PBEsol on HSE06 geometries predicts that Cl replacing O complexed with an interstitial H atom (Cl_O–H_i) in monoclinic ZrO2 (charge -1, spin 1/2, on the O site with 3 Zr at a mean 2.09 Å, about C1 symmetry, nucleus: Zr with 7 O at 2.05 to 2.28 Å, 3.17 Å from the atom with the most spin) (remark: hardly checked against measurements for such a metal; much of the isotropic part may be the PAW potential's error; the isotropic part is numerically unsure by about 3 MHz; the orbital term is left out, and may be large; the isotropic part lacks core polarization) has an isotropic ⁹¹Zr hyperfine coupling a of 18.4 MHz.

r²SCAN predicts that Mg-for-Co substitution at the Σ11 (113)[1-10] symmetric tilt grain boundary in cubic fluorite-type CoSi2 (one solute atom per 0.94 nm²) (remark: not checked against measurements; the host has moments that may be an artifact; the fracture surfaces are metastable) has a free-surface segregation energy from its most stable form, off the lattice sites beside an empty Co site, in bulk CoSi2 (negative if bound) (solute at its most stable site on either fracture surface) of -3.91 eV.

PBEsol gives the band of the bend of OH bonded to two Al and Ru (the higher in wavenumber of 2 such; one mode per cell) at the reacting site after the step Ru(chd)(CO)3 → Ru(chd)(CO)2* + CO (chd = 1,3-cyclohexadiene) on hydroxylated (0001) surface of α-Al2O3 at a bridging OH coverage of 15.3 nm⁻² (1.4 nm² cell) (remark: not checked against measurements; the product may have lower forms) an infrared intensity (per cell, field normal to the surface) of 30 km/mol.

HSE06 gives Fe on Y's site in cubic Y2O3 in Ia-3 (on the Y site with 6 O neighbours at a mean 2.28 Å, net spin 4 μB at charge +1 and 5 μB at charge 0) (remark: the host also self-traps holes; such energies were too low in their lab check) a vertical photoionization energy (hole release from charge +1) of 2.30 eV.

RPBE//r2SCAN+rVV10 predicts that the etch reaction Ni(s) + 2 HCl(g) + CO(g) → NiCl2(CO)(g) + H2(g) of solid nickel in Fm-3m (remark: not checked against measurements; another spin state is close in energy) has an overall reaction energy per atom removed of 0.28 eV.

TASK on r2SCAN geometries predicts that rutile GeO2 (P42/mnm) with Si on 2.08% of the Ge sites (7.5×10²⁰ cm⁻³) (periodic array of neutral dopants, at the undoped r2SCAN lattice, no spin-orbit coupling) (remark: not checked against measurements) has a number of free carriers per dopant in the host's bands of 0.00.

DD-r2SCAN predicts that Mg replacing Si complexed with a Si-on-N antisite (Mg_Si–Si_N) in beta-Si3N4 (on the N site with 3 Si neighbours at a mean 1.74 Å, net spin 0 μB at charge -1 and 1 μB at charge -2, in a metastable form at charge -1) has a transition level above valence band (-1/-2) of 4.29 eV and a transition level below conduction band (-1/-2) of 2.66 eV.

HSE06 predicts that a Mo substitutional (Mo_Ge) in Ge (at the measured lattice, charge 0, spin 1, about Td symmetry) has a net spin on all the Ge atoms of 0.01 electrons and a net spin on all the Mo atoms of 1.99 electrons.

r²SCAN gives an O atom (bonded to 3 In and 1 Zn; to 3 In and 2 Zn without the defect; 2.22 Å from the defect) at an O vacancy holding one H (charge -1; as H on metal; the missing O was bonded to 2 In, 1 Ga and 1 Zn; nearest metals Ga at 1.9 Å, Zn at 2.1 Å, In at 2.2 Å, In at 2.4 Å and In at 3.6 Å) in In-Ga-Zn oxide (amorphous, 3:2:1 metal atomic ratio) (remark: not checked against measurements; a learned potential made the glass; it may ionize in a larger cell; metals trap two of the electrons, and in HSE06 such forms are almost never as stable as charge +1; without the cell's charged background, about 0.2 eV higher per unit of positive charge; with the core hole its sign may differ) an initial-state O 1s binding-energy shift (relative to its element's mean in the defect-free film) of 0.10 eV and an initial-state O 1s binding-energy shift (relative to the same atom without the defect) of 0.53 eV.

HSE06 predicts that Mn on In's site in bixbyite In2O3 in Ia-3 (on the In site with 6 O neighbours at a mean 2.18 Å, net spin 3 μB at charge +1 and 4 μB at charge 0, in a metastable form at charge 0) (remark: such barriers missed their lab check, and real ones can be far lower) has a classical capture barrier from the configuration-coordinate curves (electron capture at charge +1) of 0.08 eV and a Marcus capture barrier (electron capture at charge +1) of 0.07 eV.

HSE06 predicts that a Si vacancy near the interface of HfO2/SiO2 on Si0.75Ge0.25(001) pseudomorphically strained to Si (1.6 Å into the Si0.75Ge0.25 from interface 4, the lower (001) face of Si0.75Ge0.25 against SiO2, at a site bonded to 4 Si) (remark: one site in one model; includes a wider rearrangement of the stack; not converged with the cell's size; this method missed its lab check) has a transition level above valence band of Si0.75Ge0.25 (0/-1) of 0.46 eV, a transition level below conduction band of Si0.75Ge0.25 (0/-1) of 0.45 eV, a transition level above valence band of amorphous HfO2 (0/-1) of 3.96 eV, a transition level below conduction band of amorphous HfO2 (0/-1) of 1.59 eV, a transition level above valence band of amorphous SiO2 (0/-1) of 4.53 eV and a transition level below conduction band of amorphous SiO2 (0/-1) of 2.94 eV.

rev-vdW-DF2 predicts that an ordered monolayer of the phosphonic acid C18H39O3P (R-PO(OH)2 → RPO3H* + ½ H2, R = octadecyl) on bare NiAl(110) (remark: this kind of calculation missed its lab check) has a packing density with the lowest energy per molecule (out of 3.46 and 4.33) of 4.33 molecules/nm².

r²SCAN predicts that ZrN in Fm-3m, no. 225 (in hydrostatic tension) has a volume change (at 0.8% mean linear strain) of 2.4 %, a volume change (at 2% mean linear strain) of 6.1 %, a volume change (at 4% mean linear strain) of 12.5 % and a volume change (at 6% mean linear strain) of 19.1 %.

harmonic transition-state theory on rev-vdW-DF2 predicts that the reaction AlH3(N(CH3)3)* → AlH3* + N(CH3)3* on Mo(110) precovered with 5.3 I per nm² (1.12 nm² cell) (remark: this method missed its lab check on clean surfaces' barriers; the layer rearranges into a higher form than its reference, and a lower one may exist; no saddle, and the path may rise further; may be too fast, as any rise to the separated fragments isn't counted) has a log10 of the reaction probability per collision from the gas (300 °C, if the layer doesn't block it) of 0.0.

DD-PBE0 on HSE06 geometries predicts that Sn replacing Hf complexed with an interstitial N atom (Sn_Hf–N_i) in monoclinic HfO2 in P21/c, no. 14 (charge +2, spin 1/2, about C1 symmetry, nucleus: O with 1 N at 1.37 Å and 3 Hf at 2.24 to 2.41 Å, 1.37 Å from the atom with the most spin) has an isotropic ¹⁷O hyperfine coupling a of -12.7 MHz, an axial ¹⁷O hyperfine coupling b (A∥ = a + 2b) of -20.8 MHz, a quadrupole coupling eQVzz/h of ¹⁷O of -11.9 MHz and a net spin on the atom (in its Voronoi cell) of 0.106 electrons.

rev-vdW-DF2 predicts that H2 on Al-precovered (14.9 nm⁻²), Al-terminated RuAl(100) (1.07 nm² cell) (remark: this method missed its lab check on clean surfaces; the layer is metastable) has an adsorption energy (negative if bound) of -0.06 eV and a change in adsorption energy from the clean surface (positive if weaker) of -0.01 eV.

ωB97X-D3(BJ) predicts that the gas-phase abstraction Si(OCH3)4 + CH3 → Si(OCH2)(OCH3)3 + CH4 has a C-H distance (new bond in the second product) of 1.10 Å, a C-H Mayer bond order (new bond in the second product) of 1.00 and a Hirshfeld charge on the C in the second product of -0.17 e.

r2SCAN+rVV10 predicts that the band of the W-O stretch of O bonded to Mo and W (mixed with the Mo-O stretch of O bonded to Mo and W; Mo-Cl stretch of Cl bonded to Mo; one mode per cell) at the reacting site after the step MoO2Cl2 → MoO2Cl* + Cl* on bare monoclinic WO3(001) (1.1 nm² cell) (remark: such values missed their lab check in r2SCAN+rVV10; the product may have lower forms; less sure, as it couples to atoms that were held) has a harmonic wavenumber of 449 cm-1.

rev-vdW-DF2//r2SCAN+rVV10 gives the reaction Hf* + 4 F* + Al(CH3)3(g) → Hf vacancy + HfF3(CH3)(g) + AlF(CH3)2(g) at a top Hf atom (originally bonded to 6 F) on HfF4 (-111) (1.78 nm² cell) (remark: r2SCAN+rVV10 missed its lab check on which materials etch) an overall reaction energy per atom removed of 2.45 eV.

PBE0-D3(BJ)/SMD//B3LYP-D4 predicts that the aqueous cleavage of the Ta-O bond of TaO(OH)2-OTaO(OH)2 (a cluster model of Ta2O5) by water (4 further explicit waters, in pure water, hydrolysis) (remark: this method missed its lab check; includes the metal's uptake of water; the metal may hold too few waters; forms with a further bridge, which can be much lower, were left out) has a Gibbs energy of the reactant complex relative to the separated reactants (25 °C) of -78.7 kJ/mol, a Gibbs energy of the transition state relative to the separated reactants (Ta-O breaks, 25 °C) of -17.4 kJ/mol and a Gibbs energy of the product complex relative to the separated reactants (25 °C) of -41.7 kJ/mol.

ωB97X-D3(BJ) predicts that the transition state of the gas-phase abstraction Ru(CH3)Cp(CO)2 + NH2 → Ru(CH2)Cp(CO)2 + NH3 (doublet path) has a C-H distance (breaking bond) of 1.27 Å, a C-H Mayer bond order (breaking bond) of 0.61, a N-H distance (forming bond) of 1.34 Å and a N-H Mayer bond order (forming bond) of 0.47.

r2SCAN-D4//ωB97X-D3(BJ) gives gaseous FeCpMe(CO)2⁻ (doublet, anion of: dicarbonyl(cyclopentadienyl)(methyl)iron) an electronic energy of the quartet relative to the doublet of 0.70 eV.

LDA gives polar orthorhombic (Pca21) Hf0.5Zr0.5O2 with Tm on 12.5% of the cation sites and compensating vacancies on 3.12% of the O sites (stress-free, one quasi-random Hf14Zr14Tm4O62 cell, single domain, axis 1 the long one and 3 along the polarization as counted from fluorite) (remark: not checked against measurements; functionals disagree widely) a piezoelectric constant d33 of -1.9 pm/V and a piezoelectric constant d33,f of a clamped film (along c) of -1.72 pm/V.

rev-vdW-DF2 predicts that the reaction N2H4* → 2 NH2* on Ru(0001) precovered with 3.1 Me-amd per nm² (1.59 nm² cell, Me-amd: N,N'-dimethylacetamidinate) (remark: this method missed its lab check on clean surfaces' barriers; any barrier to entering the layer is left out) has an energy of the transition state relative to the gas-phase reactant of -0.19 eV.